First-principles data

At the DFT-r2SCAN level, Ir-site P at the [1-10] symmetric tilt Σ3 (112) grain boundary in CsCl-type IrAl (solute at the most compressed Ir site of the GB, 1 atom per 0.88 nm²) (remark: not checked against measurements) shows a bulk-to-segregation-site energy difference for the solute, substitutional in bulk IrAl as reference (negative = exothermic segregation) of -0.22 eV.